| Formula | Symmetry | System | Theory | Remark | Interstitial N–vacancy binding energy without zero-point correction (positive = attractive) [eV] | Zero-point-corrected vacancy binding energy E_bind of interstitial N (ZPE from r2SCAN, positive when binding is favorable) [eV] |
|---|---|---|---|---|---|---|
| V2AlC (vanadium aluminium carbide) | P6_3/mmc | N at a vacancy trap on the C sublattice, N adjacent to 6 V | r2SCAN+rVV10 on rescaled r2SCAN geometries | not checked against measurements | 3.17 | 3.17 |